Tb-doped, O-deficient tetragonal HfO$_2$ (P42/nmc) with Tb on 18.8% of cation sites and compensating vacancies on 4.69% of O sites, fully relaxed, single Hf$_{26}$Tb$_6$O$_{61}$ SQS / HSE06 on r2SCAN+rVV10 geometries (remark: the same calculation in r2SCAN+rVV10 missed its lab check; the polar phase is strongly distorted; the tetragonal cell is distorted, and is tetragonal only on average; nearer to cubic than to tetragonal) / energy relative to the polar Pca21 phase: -27.5 meV per formula unit
SiH$_2$I$_2$/Ge(100)-(2×1) with OH and H on opposite ends of each dimer and every OH on the same side of the row, 0.78 intact molecules per nm² / RPBE-D3//r2SCAN+rVV10 (remark: not checked against measurements; at best metastable, as a reacted form is lower in r2SCAN+rVV10) / adsorption energy (negative if bound): -0.48 eV
bond-breaking step CH$_3$CH(CH$_3$)OH* → CH$_3$C(CH$_3$)OH* + H* on oxygen-precovered ruthenium (0001), 9.8 O nm⁻², periodic surface cell of 1.02 square nanometres / rev-vdW-DF2 (remark: this method missed its lab check on clean surfaces' barriers; the barrier may be too high, as the path starts above the reactants' lowest state; the barrier may be too low, as DFT didn't follow the whole path) / activation barrier from the adsorbed reactant: 1.60 eV / energy of the transition state relative to the gas-phase reactant: 0.37 eV
monoclinic HfO2 (P21/c), S on O's site next to Ta on Hf's site, charge 0, spin 1/2, on the O site with 3 Hf at a mean 2.08 Å, about C1 symmetry, nucleus: O with 2 Hf at 2.06 to 2.08 Å and 1 Ta at 2.10 Å, 2.1 Å from the atom with the most spin / PBEsol on HSE06 geometries (remark: the sign means little, as η is near 1) / quadrupole coupling eQVzz/h of ¹⁷O: -2.19 MHz
amorphous Si$_3$N$_4$ functionalized with NH$_2$ (4.3/nm²) and NH (4.3/nm²), etch step (*N)SiF3 + HF(g) + HF(g) → *NH + HF(g) + SiF4(g) (HF breaking the last Si-N back bond, with a second HF as the proton's relay; once the site has reacted with 2 HF), at the silicon atom originally bound to fluorine at 1.57, 1.58 and 1.59 Å and to nitrogen at 1.68 Å, with the 1.68 Å bond being cleaved, 1.16 nm² slab model / HSE06-D3(BJ)//r2SCAN+rVV10 (remark: not checked against measurements; one patch of a glass that a learned potential made; one site of one small amorphous model; the reference surface relaxed to a lower form; the surface is metastable, as it has a lower form) / reaction energy (from the separated reactants to the separated products, at the best site found): -0.67 eV
the reaction Co(CH2CHCH2)(CO)3* → Co(CO)3* + CH2CHCH2* on Co/Si-terminated CoSi(100) precovered with 15.4 H per nm², 1.56 nm² cell / harmonic transition-state theory on r2SCAN+rVV10//rev-vdW-DF2 (remark: the same calculation in rev-vdW-DF2 missed its lab check on clean surfaces' barriers; an adsorbed state may be short-lived; DFT didn't follow the whole path; the slab's lower magnetic state isn't used; may be too fast, as any rise to the separated fragments isn't counted) / log10 of the forward rate constant in s⁻¹ (200 °C): 5.6 / log10 of the forward rate constant in s⁻¹ (300 °C): 7.0 / log10 of the forward rate constant in s⁻¹ (400 °C): 8.0
cubic BN, missing N atom (v$_\text{N}$), total spin moment of 0 μB in the +1 charge state and 1 μB in the 0 charge state / HSE06 + one-dimensional multiphonon theory (remark: the carrier changes its orbital on the way; from an extrapolated curve; other routes probably dominate; such values missed their lab check badly, and real capture can be far faster) / direct multiphonon capture cross-section at 300 K (electron capture at charge +1): 2.9e-16 cm² / direct multiphonon capture cross-section at 150 K (electron capture at charge +1): 5.6e-16 cm² / direct multiphonon capture cross-section at 450 K (electron capture at charge +1): 2e-16 cm² / direct multiphonon capture coefficient at 300 K (electron capture at charge +1): 5.2e-09 cm³/s / activation energy of the capture cross-section near 300 K (electron capture at charge +1): -0.02 eV
amorphous indium-zinc oxide (1:5 In:Zn), O atom (bonded to 1 In and 3 Zn at 1.98 to 2.13 Å) (the higher in coupling of 2 such), defect-free, melt-quenched sample 6 / r²SCAN (remark: such values missed their lab check; a learned potential made the glass) / quadrupole coupling C_Q of ¹⁷O: 3.23 MHz / field-gradient asymmetry η: 0.20
tetragonal SrTiO3 (I4/mcm), Rh on Ti's site, charge +1, spin 1, about C1 symmetry, nucleus: Sr with 12 O at 2.66 to 2.86 Å, 3.38 Å from the atom with the most spin / HSE (remark: some of the distortion may be the host's own; the isotropic part lacks core polarization) / principal ⁸⁷Sr hyperfine value (smallest in size): -0.52 MHz / principal ⁸⁷Sr hyperfine value (middle in size): -0.60 MHz / principal ⁸⁷Sr hyperfine value (largest in size): -1.31 MHz
bare Rh(111), C atom (bonded to 3 H and N; one of 3 alike) of intact adsorbed AlH3(NMe3), coverage 1.01 per nm² / r2SCAN+rVV10 (remark: partly dissociated, with a bond stretched by over 18%) / bond length C-H: 1.09 Å / bond length C-N: 1.48 Å / height above the adsorbate-free surface's top heavy atom: 4.2 Å
diffusion of the pair of substitutional Sn and a vacancy on Si sites along the Σ11 (113)[1-10] symmetric tilt grain boundary in fluorite NiSi2 / GGA-PBEsol (remark: not checked against measurements) / segregation energy from the same defect in bulk NiSi2 (negative if bound): -1.53 eV
splitting of surface-bound Si$_3$H$_8$ into adsorbed SiH$_3$SiHSiH$_3$ and one hydrogen adatom on the silicon-terminated (112) face of tetragonal MoSi$_2$ precovered with 5.6 iodine atoms per square nanometer, periodic surface cell of 1.24 square nanometres / optB88-vdW//rev-vdW-DF2 (remark: the same calculation in rev-vdW-DF2 missed its lab check on clean surfaces' barriers; the surface itself rearranges; the barrier may be far too high, as the path may not begin at the reactant's lowest pose; the layer rearranges into a higher form than its reference, and a lower one may exist; the search may have missed a lower arrangement of the layer) / activation barrier from the adsorbed reactant: 1.36 eV
the reaction Ni(EtCp)2* + H* → Ni(EtCp)* + EtCpH* on Ni/Si-terminated NiSi(111) precovered with 2.6 H per nm², 1.54 nm² cell, EtCpH: 1-ethylcyclopentadiene / harmonic transition-state theory on RPBE//rev-vdW-DF2 (remark: the layer rearranges into a higher form than its reference, and a lower one may exist; the barrier may be too low, as DFT didn't follow the whole path; DFT didn't follow the whole path; the saddle is mainly another motion than the bond's breaking; may be too fast, as any rise to the separated fragments isn't counted) / log10 of the forward rate constant in s⁻¹ (200 °C, per site at unit coverages): 1.1 / log10 of the forward rate constant in s⁻¹ (300 °C, per site at unit coverages): 3.2 / log10 of the forward rate constant in s⁻¹ (400 °C, per site at unit coverages): 4.7
reaction AlCpI2* → AlCpI* + I* on Al/Cu-terminated η2-CuAl(001) (axes b < c < a) / RPBE//rev-vdW-DF2 (remark: the barrier may be too low, as DFT didn't follow the whole path) / energy of the transition state relative to the gas-phase reactant: -1.00 eV
SiC (P6$_3$mc), W replacing Si at an edge-type threading dislocation with an a-type Burgers vector, 4H form, slip vector 1/3⟨11-20⟩ on (1$\bar{1}$00), line sense along [0001], best core structure found by energy, defect repeat distance along the line 10.1 Å / HSE06 on r2SCAN geometries (remark: the same calculation in r2SCAN missed its lab check in Si; may not be converged with the cell's size; a better reconstructed core would probably bind less) / binding energy to the dislocation (positive if they attract, Fermi level 0.97 eV above the valence band): 3.58 eV / binding energy to the dislocation (positive if they attract, Fermi level 1.89 eV above the valence band): 4.31 eV
amorphous gallium-zinc oxide (1:1 Ga:Zn), Ga atom (bonded to 4 O; 2.86 Å from the defect) at an O vacancy holding two H (charge 0; as two H on metals; the missing O was bonded to 2 Ga and 1 Zn; nearest metals Ga at 1.7 Å, Ga at 2.9 Å, Ga at 3.1 Å, Zn at 3.6 Å and Ga at 3.7 Å) / r²SCAN (remark: such values missed their lab check; a learned potential made the glass; includes a lasting rearrangement of the glass) / quadrupole coupling C_Q of ⁷¹Ga: 19.3 MHz / field-gradient asymmetry η: 0.24
amorphous indium-gallium oxide (1:5 In:Ga), Ga atom (bonded to 4 O; 2.67 Å from the defect) at an O vacancy holding one H (charge -1; as H on metal; the missing O was bonded to 1 In and 2 Ga; nearest metals Ga at 1.6 Å, Ga at 2.0 Å, In at 2.2 Å, Ga at 3.3 Å and Ga at 3.3 Å) / r²SCAN (remark: not checked against measurements; a learned potential made the glass; metals trap two of the electrons, and in HSE06 such forms are almost never as stable as charge +1; without the cell's charged background, about 0.2 eV higher per unit of positive charge; with the core hole its sign may differ) / initial-state Ga 1s binding-energy shift (relative to its element's mean in the defect-free film): 0.12 eV / initial-state Ga 1s binding-energy shift (relative to the same atom without the defect): -0.10 eV
free-standing slab model of the anatase (I41/amd) TiO$_2$ (101) surface containing 6 cation layers, 2×1 surface cell, unpassivated surfaces, 2 Gd_Ti and 1 V_O per 39 Å² supercell, dopants in the first (outermost) cation layer / r2SCAN+rVV10 (remark: this method missed its lab check) / segregation energy from the film's middle (negative if favorable): -0.370 eV per Gd
monoclinic ZrO$_2$ (P2$_1$/c), La–H complex (La$_\text{Zr}$–H$_\text{i}$), charge +1, spin 1/2, about C1 symmetry, nucleus: Zr with 7 O at 2.03 to 2.45 Å, 2.06 Å from the atom with the most spin / r2SCAN on HSE06 geometries (remark: a lower, rearranged state exists) / quadrupole coupling eQVzz/h of ⁹¹Zr: 29.5 MHz / net spin on the atom (in its Voronoi cell): -0.014 electrons
Si, Pt–Se complex (Pt$_\text{Si}$–Se$_\text{Si}$), charge +1, spin 1/2, about C1 symmetry, nucleus: Se with 3 Si at 2.43 Å and 1 Pt at 2.52 Å, part of the defect, 2.52 Å from the atom with the most spin / HSE (remark: sensitive to the k-mesh; rough, as it's sensitive to the k-mesh; the isotropic part lacks core polarization; in a test radical the isotropic part was over 25% off the all-electron value) / principal ⁷⁷Se hyperfine value (smallest in size): -23.7 MHz / principal ⁷⁷Se hyperfine value (middle in size): -26.2 MHz / principal ⁷⁷Se hyperfine value (largest in size): -35.5 MHz
amorphous In-Ga-Zn oxide (In:Ga:Zn = 2:1:1), O atom (of a hydroxyl; neighbours In at 2.20 Å (which has 5 O), Zn at 2.27 Å (4 O), In at 2.49 Å (6 O); H at 0.977 Å; 0.98 Å from the defect) at interstitial H (charge +1; as a hydroxyl; nearest metals Zn at 2.6 Å, In at 2.6 Å, In at 2.6 Å, Zn at 3.0 Å and Ga at 3.0 Å), 1 eV broadening, energy scale calibrated to ZnO's measured peak / r2SCAN with a full core hole (remark: not checked against measurements; a learned potential made the glass) / peak cross-section of the O K-edge absorption (1st of 2 peaks): 1.27 Mb / peak cross-section of the O K-edge absorption (2nd of 2 peaks): 1.12 Mb
α-Al2O3 (R-3c), H on O's site, charge +1 / HSE06 (partly with r2SCAN force constants) + T-matrix (remark: not checked against measurements; the defect's scattering is probably a little low; a charged defect's resonance can depend on the cell's size) / lowest resonant phonon-scattering frequency (sharp or broad, from the scattering phase shifts): 11 THz
SiO2 on Si(001) (model 3), O atom (bonded to 2 Si at 1.62 to 1.63 Å with an angle of 143°; 4.3 Å from the defect's centre; 0.6 Å into the amorphous SiO2 from the interface) at a Si vacancy with added 2 H (charge 0; 3.4 Å into the Si from the interface) in a stack / HSE06 ΔSCF (remark: atoms' shifts narrowly missed their lab check; one small model of the interface) / core-level O 1s binding-energy shift (relative to the mean line inside the amorphous SiO2 without the defect): -0.87 eV
amorphous InGaZnO_x (In/Ga/Zn molar ratio 1/3/6), O atom (bonded to 1 In, 1 Ga and 1 Zn; to 1 In, 1 Ga and 2 Zn without the defect; 3.40 Å from the defect) at an O vacancy (charge +2; the missing O was bonded to 3 In and 1 Zn; nearest metals Zn at 2.4 Å, In at 2.4 Å, In at 2.5 Å, In at 2.7 Å and In at 2.9 Å) / HSE06 on r2SCAN geometries (remark: such values missed their lab check; a learned potential made the glass; includes a lasting rearrangement of the glass) / quadrupole coupling C_Q of ¹⁷O: 5.09 MHz